Computed values

Compound  Symmetry  Case  Functional  Remark  Result
monoclinic HfO2  P21/c  Fe on Hf's site, in its lowest form at each charge  HSE06 hybrid DFT  the supercell may bias an open shell's anisotropy; not checked against measurements  hydrostatic strain-induced shift in formation energy for charge state q = -2 at ΔV/V = -1.5%, with E$_F$ at the valence band maximum 75 meV; hydrostatic strain-induced shift in formation energy for charge state q = -2 at ΔV/V = +1.5%, with E$_F$ at the valence band maximum -49 meV; change in defect formation energy at -2% biaxial strain in the (001) plane for charge state -2, with the Fermi level at the VBM 208 meV; change in defect formation energy at +2% biaxial strain in the (001) plane for charge state -2, with the Fermi level at the VBM -176 meV; change in defect formation energy at -1% strain under uniaxial stress along [100], charge state -2, Fermi level at the VBM 93 meV; change in defect formation energy at +1% strain under uniaxial stress along [100], charge state -2, Fermi level at the VBM -94 meV
aluminum nitride  -  complex formed by an Al vacancy defect and Hf at the Al position (v$_{Al}$–Hf$_{Al}$), in its lowest form at each charge  HSE06 hybrid DFT  not checked against measurements  hydrostatic strain-induced shift in formation energy for charge state q = -1 at ΔV/V = -1.5%, with E$_F$ at the valence band maximum 188 meV; hydrostatic strain-induced shift in formation energy for charge state q = -1 at ΔV/V = +1.5%, with E$_F$ at the valence band maximum -197 meV; change in defect formation energy at -2% biaxial strain in the (001) plane for charge state -1, with the Fermi level at the VBM 883 meV; change in defect formation energy at +2% biaxial strain in the (001) plane for charge state -1, with the Fermi level at the VBM -990 meV; change in defect formation energy at -1% strain under uniaxial stress along [100] for charge state -1, most favorable orientation, Fermi level at the VBM 154 meV; change in defect formation energy at +1% strain under uniaxial stress along [100] for charge state -1, most favorable orientation, Fermi level at the VBM -184 meV
rutile SnO2  P42/mnm  Al on Sn's site next to F on O's site, in its lowest form at each charge  HSE06 hybrid DFT  not checked against measurements  formation energy relative to the unstrained crystal at -1.5% hydrostatic volume strain, defect charge 0 -137 meV; formation energy relative to the unstrained crystal at +1.5% hydrostatic volume strain, defect charge 0 122 meV; formation enthalpy change of the defect in charge state 0 with -2% equibiaxial strain in the (001) plane -188 meV; formation enthalpy change of the defect in charge state 0 with +2% equibiaxial strain in the (001) plane 89 meV; change in defect formation energy at -1% strain under uniaxial stress along [100], charge state 0 -15 meV; change in defect formation energy at +1% strain under uniaxial stress along [100], charge state 0 14 meV
HfSiO4  I41/amd  P on Si's site, in its lowest form at each charge  HSE06 hybrid DFT  not checked against measurements  hydrostatic strain-induced shift in formation energy for charge state q = -1 at ΔV/V = -1.5%, with E$_F$ at the valence band maximum 102 meV; hydrostatic strain-induced shift in formation energy for charge state q = -1 at ΔV/V = +1.5%, with E$_F$ at the valence band maximum -114 meV; change in defect formation energy at -2% biaxial strain in the (001) plane for charge state -1, with the Fermi level at the VBM 24 meV; change in defect formation energy at +2% biaxial strain in the (001) plane for charge state -1, with the Fermi level at the VBM -78 meV; change in defect formation energy at -1% strain under uniaxial stress along [100] for charge state -1, most favorable orientation, Fermi level at the VBM 0 meV; change in defect formation energy at +1% strain under uniaxial stress along [100] for charge state -1, most favorable orientation, Fermi level at the VBM -15 meV
ordered Hf$_{0.5}$Zr$_{0.5}$O$_2$  #7  Si at the Hf position (Si$_{Hf}$), an ordered alloy, in its lowest form at each charge  HSE06 hybrid DFT  the supercell may bias an open shell's anisotropy; not checked against measurements  hydrostatic strain-induced shift in formation energy for charge state q = -1 at ΔV/V = -1.5%, with E$_F$ at the valence band maximum 60 meV; hydrostatic strain-induced shift in formation energy for charge state q = -1 at ΔV/V = +1.5%, with E$_F$ at the valence band maximum -69 meV; change in defect formation energy at -2% biaxial strain in the (001) plane for charge state -1, with the Fermi level at the VBM 55 meV; change in defect formation energy at +2% biaxial strain in the (001) plane for charge state -1, with the Fermi level at the VBM -175 meV; change in defect formation energy at -1% strain under uniaxial stress along [100], charge state -1, Fermi level at the VBM -4 meV; change in defect formation energy at +1% strain under uniaxial stress along [100], charge state -1, Fermi level at the VBM -4 meV
silicon  -  interstitial F (F$_{i}$), in its lowest form at each charge  HSE06 hybrid DFT  -  hydrostatic strain-induced shift in formation energy for charge state q = -1 at ΔV/V = -1.5%, with E$_F$ at the valence band maximum 51 meV; hydrostatic strain-induced shift in formation energy for charge state q = -1 at ΔV/V = +1.5%, with E$_F$ at the valence band maximum -49 meV; ΔE$_f$ at -2% biaxial strain in the (001) plane, lowest-energy defect orientation, q = -1, E$_F$ = E$_{VBM}$ -8 meV; ΔE$_f$ at +2% biaxial strain in the (001) plane, lowest-energy defect orientation, q = -1, E$_F$ = E$_{VBM}$ -248 meV; change in defect formation energy at -1% strain under uniaxial stress along [110] for charge state -1, most favorable orientation, Fermi level at the VBM -55 meV; change in defect formation energy at +1% strain under uniaxial stress along [110] for charge state -1, most favorable orientation, Fermi level at the VBM -60 meV
4H-silicon carbide  -  complex formed by P at the C position and B at the C position (P$_{C}$–B$_{C}$), in its lowest form at each charge  HSE06 hybrid DFT  not checked against measurements  hydrostatic strain-induced shift in formation energy for charge state q = +1 at ΔV/V = -1.5%, with E$_F$ at the valence band maximum 347 meV; hydrostatic strain-induced shift in formation energy for charge state q = +1 at ΔV/V = +1.5%, with E$_F$ at the valence band maximum -340 meV; change in defect formation energy at -2% biaxial strain in the (001) plane for charge state +1, with the Fermi level at the VBM 810 meV; change in defect formation energy at +2% biaxial strain in the (001) plane for charge state +1, with the Fermi level at the VBM -628 meV; change in defect formation energy at -1% strain under uniaxial stress along [100] for charge state +1, most favorable orientation, Fermi level at the VBM 131 meV; change in defect formation energy at +1% strain under uniaxial stress along [100] for charge state +1, most favorable orientation, Fermi level at the VBM -152 meV
monoclinic gallium oxide  -  Ti at the Ga position (Ti$_{Ga}$), in its lowest form at each charge  HSE06 hybrid DFT  the supercell may bias an open shell's anisotropy; not checked against measurements  formation energy relative to the unstrained crystal at -1.5% hydrostatic volume strain, defect charge 0 59 meV; formation energy relative to the unstrained crystal at +1.5% hydrostatic volume strain, defect charge 0 -57 meV; formation enthalpy change of the defect in charge state 0 with -2% equibiaxial strain in the (001) plane 122 meV; formation enthalpy change of the defect in charge state 0 with +2% equibiaxial strain in the (001) plane -131 meV; change in defect formation energy at -1% strain under uniaxial stress along [100], charge state 0 6 meV; change in defect formation energy at +1% strain under uniaxial stress along [100], charge state 0 -5 meV
monoclinic zirconia  #14  complex formed by interstitial H and interstitial F (H$_{i}$–F$_{i}$), in its lowest form at each charge  HSE06 hybrid DFT  the supercell may bias an open shell's anisotropy; not checked against measurements  hydrostatic strain-induced shift in formation energy for charge state q = +1 at ΔV/V = -1.5%, with E$_F$ at the valence band maximum 25 meV; hydrostatic strain-induced shift in formation energy for charge state q = +1 at ΔV/V = +1.5%, with E$_F$ at the valence band maximum -40 meV; change in defect formation energy at -2% biaxial strain in the (001) plane for charge state +1, with the Fermi level at the VBM 107 meV; change in defect formation energy at +2% biaxial strain in the (001) plane for charge state +1, with the Fermi level at the VBM -101 meV; change in defect formation energy at -1% strain under uniaxial stress along [100], charge state +1, Fermi level at the VBM -42 meV; change in defect formation energy at +1% strain under uniaxial stress along [100], charge state +1, Fermi level at the VBM 38 meV
α-calcium fluoride  -  Na at the Ca position (Na$_{Ca}$), in its lowest form at each charge  HSE06 hybrid DFT  the supercell may bias an open shell's anisotropy; not checked against measurements  formation energy relative to the unstrained crystal at -1.5% hydrostatic volume strain, defect charge 0 29 meV; formation energy relative to the unstrained crystal at +1.5% hydrostatic volume strain, defect charge 0 -34 meV; ΔE$_f$ at -2% biaxial strain in the (001) plane, lowest-energy defect orientation, q = 0 -7 meV; ΔE$_f$ at +2% biaxial strain in the (001) plane, lowest-energy defect orientation, q = 0 -167 meV; change in defect formation energy at -1% strain under uniaxial stress along [110] for charge state 0, most favorable orientation 0 meV; change in defect formation energy at +1% strain under uniaxial stress along [110] for charge state 0, most favorable orientation -21 meV
bixbyite In2O3  Ia-3  F on O's site next to a vacancy of In, in its lowest form at each charge  HSE06 hybrid DFT  not checked against measurements  hydrostatic strain-induced shift in formation energy for charge state q = -2 at ΔV/V = -1.5%, with E$_F$ at the valence band maximum 107 meV; hydrostatic strain-induced shift in formation energy for charge state q = -2 at ΔV/V = +1.5%, with E$_F$ at the valence band maximum -124 meV; ΔE$_f$ at -2% biaxial strain in the (001) plane, lowest-energy defect orientation, q = -2, E$_F$ = E$_{VBM}$ -19 meV; ΔE$_f$ at +2% biaxial strain in the (001) plane, lowest-energy defect orientation, q = -2, E$_F$ = E$_{VBM}$ -304 meV; change in defect formation energy at -1% strain under uniaxial stress along [110] for charge state -2, most favorable orientation, Fermi level at the VBM -27 meV; change in defect formation energy at +1% strain under uniaxial stress along [110] for charge state -2, most favorable orientation, Fermi level at the VBM -67 meV
A-lanthanum oxide  -  Co at the La position (Co$_{La}$), in its lowest form at each charge  HSE06 hybrid DFT  the supercell may bias an open shell's anisotropy; not checked against measurements  hydrostatic strain-induced shift in formation energy for charge state q = -1 at ΔV/V = -1.5%, with E$_F$ at the valence band maximum -23 meV; hydrostatic strain-induced shift in formation energy for charge state q = -1 at ΔV/V = +1.5%, with E$_F$ at the valence band maximum 1 meV; change in defect formation energy at -2% biaxial strain in the (001) plane for charge state -1, with the Fermi level at the VBM -314 meV; change in defect formation energy at +2% biaxial strain in the (001) plane for charge state -1, with the Fermi level at the VBM 77 meV; change in defect formation energy at -1% strain under uniaxial stress along [100] for charge state -1, most favorable orientation, Fermi level at the VBM -59 meV; change in defect formation energy at +1% strain under uniaxial stress along [100] for charge state -1, most favorable orientation, Fermi level at the VBM -6 meV
gallium nitride  -  Mo at the Ga position (Mo$_{Ga}$), in its lowest form at each charge  HSE06 hybrid DFT  not checked against measurements  hydrostatic strain-induced shift in formation energy for charge state q = +1 at ΔV/V = -1.5%, with E$_F$ at the valence band maximum 87 meV; hydrostatic strain-induced shift in formation energy for charge state q = +1 at ΔV/V = +1.5%, with E$_F$ at the valence band maximum -83 meV; change in defect formation energy at -2% biaxial strain in the (001) plane for charge state +1, with the Fermi level at the VBM 294 meV; change in defect formation energy at +2% biaxial strain in the (001) plane for charge state +1, with the Fermi level at the VBM -156 meV; change in defect formation energy at -1% strain under uniaxial stress along [100] for charge state +1, most favorable orientation, Fermi level at the VBM 86 meV; change in defect formation energy at +1% strain under uniaxial stress along [100] for charge state +1, most favorable orientation, Fermi level at the VBM -15 meV
sinoite (disilicon dinitride oxide)  -  Sb at the Si position (Sb$_{Si}$), in its lowest form at each charge  HSE06 hybrid DFT  not checked against measurements  hydrostatic strain-induced shift in formation energy for charge state q = +1 at ΔV/V = -1.5%, with E$_F$ at the valence band maximum 82 meV; hydrostatic strain-induced shift in formation energy for charge state q = +1 at ΔV/V = +1.5%, with E$_F$ at the valence band maximum -108 meV; change in defect formation energy at -2% biaxial strain in the (001) plane for charge state +1, with the Fermi level at the VBM 110 meV; change in defect formation energy at +2% biaxial strain in the (001) plane for charge state +1, with the Fermi level at the VBM -310 meV; change in defect formation energy at -1% strain under uniaxial stress along [100], charge state +1, Fermi level at the VBM 32 meV; change in defect formation energy at +1% strain under uniaxial stress along [100], charge state +1, Fermi level at the VBM -39 meV
gallium phosphide  -  complex formed by interstitial H and Si at the Ga position (H$_{i}$–Si$_{Ga}$), in its lowest form at each charge  HSE06 hybrid DFT  not checked against measurements  formation energy relative to the unstrained crystal at -1.5% hydrostatic volume strain, defect charge 0 -20 meV; formation energy relative to the unstrained crystal at +1.5% hydrostatic volume strain, defect charge 0 18 meV; ΔE$_f$ at -2% biaxial strain in the (001) plane, lowest-energy defect orientation, q = 0 -30 meV; ΔE$_f$ at +2% biaxial strain in the (001) plane, lowest-energy defect orientation, q = 0 28 meV; change in defect formation energy at -1% strain under uniaxial stress along [110] for charge state 0, most favorable orientation -17 meV; change in defect formation energy at +1% strain under uniaxial stress along [110] for charge state 0, most favorable orientation -2 meV
α-quartz SiO2  P3221  Hg on Si's site, in its lowest form at each charge  HSE06 hybrid DFT  a doubtful state; depends on the cell's size; not checked against measurements  formation energy relative to the unstrained crystal at -1.5% hydrostatic volume strain, defect charge 0 131 meV; formation energy relative to the unstrained crystal at +1.5% hydrostatic volume strain, defect charge 0 -126 meV; formation enthalpy change of the defect in charge state 0 with -2% equibiaxial strain in the (001) plane 421 meV; change in defect formation energy at -1% strain under uniaxial stress along [100] for charge state 0, most favorable orientation 32 meV; change in defect formation energy at +1% strain under uniaxial stress along [100] for charge state 0, most favorable orientation -146 meV
B2 nickel monoaluminide  -  Hf at the Ni position (Hf$_{Ni}$)  GGA-PBEsol  not checked against measurements  hydrostatic strain-induced shift in formation energy at ΔV/V = -1.5% 256 meV; hydrostatic strain-induced shift in formation energy at ΔV/V = +1.5% -249 meV; formation energy relative to the unstrained crystal at -2% biaxial strain in the (001) plane 125 meV; formation energy relative to the unstrained crystal at +2% biaxial strain in the (001) plane -342 meV; strain-induced shift in formation energy, uniaxial stress along [100], ε = -1% 24 meV; strain-induced shift in formation energy, uniaxial stress along [100], ε = +1% -47 meV
C  Fd-3m  vanadium (V, which isn't a vacancy) on C's site, in its lowest form at each charge  HSE06 hybrid DFT  -  hydrostatic strain-induced shift in formation energy for charge state q = +1 at ΔV/V = -1.5%, with E$_F$ at the valence band maximum 420 meV; hydrostatic strain-induced shift in formation energy for charge state q = +1 at ΔV/V = +1.5%, with E$_F$ at the valence band maximum -411 meV; ΔE$_f$ at -2% biaxial strain in the (001) plane, lowest-energy defect orientation, q = +1, E$_F$ = E$_{VBM}$ 1116 meV; ΔE$_f$ at +2% biaxial strain in the (001) plane, lowest-energy defect orientation, q = +1, E$_F$ = E$_{VBM}$ -725 meV; change in defect formation energy at -1% strain under uniaxial stress along [110] for charge state +1, most favorable orientation, Fermi level at the VBM 192 meV; change in defect formation energy at +1% strain under uniaxial stress along [110] for charge state +1, most favorable orientation, Fermi level at the VBM -274 meV
IGZO  #10  O vacancy defect (v$_{O}$), with its cations ordered, in its lowest form at each charge  HSE06 hybrid DFT  not checked against measurements  formation energy relative to the unstrained crystal at -1.5% hydrostatic volume strain, defect charge 0 -77 meV; formation energy relative to the unstrained crystal at +1.5% hydrostatic volume strain, defect charge 0 64 meV; formation enthalpy change of the defect in charge state 0 with -2% equibiaxial strain in the (001) plane -298 meV; formation enthalpy change of the defect in charge state 0 with +2% equibiaxial strain in the (001) plane 211 meV; change in defect formation energy at -1% strain under uniaxial stress along [100], charge state 0 -45 meV; change in defect formation energy at +1% strain under uniaxial stress along [100], charge state 0 42 meV
θ-tantalum nitride  #187  B at the N position (B$_{N}$)  GGA-PBEsol  not checked against measurements  hydrostatic strain-induced shift in formation energy at ΔV/V = -1.5% 111 meV; hydrostatic strain-induced shift in formation energy at ΔV/V = +1.5% -113 meV; formation energy relative to the unstrained crystal at -2% biaxial strain in the (001) plane 304 meV; formation energy relative to the unstrained crystal at +2% biaxial strain in the (001) plane -306 meV; strain-induced shift in formation energy, uniaxial stress along [100], ε = -1% 53 meV; strain-induced shift in formation energy, uniaxial stress along [100], ε = +1% -54 meV
zinc-blende Si$_{0.5}$Ge$_{0.5}$  -  N at the Si position (N$_{Si}$), an ordered alloy, in its lowest form at each charge  HSE06 hybrid DFT  not checked against measurements  formation energy relative to the unstrained crystal at -1.5% hydrostatic volume strain, defect charge 0 -174 meV; formation energy relative to the unstrained crystal at +1.5% hydrostatic volume strain, defect charge 0 164 meV; ΔE$_f$ at -2% biaxial strain in the (001) plane, lowest-energy defect orientation, q = 0 -328 meV; ΔE$_f$ at +2% biaxial strain in the (001) plane, lowest-energy defect orientation, q = 0 258 meV; change in defect formation energy at -1% strain under uniaxial stress along [110] for charge state 0, most favorable orientation -75 meV; change in defect formation energy at +1% strain under uniaxial stress along [110] for charge state 0, most favorable orientation 64 meV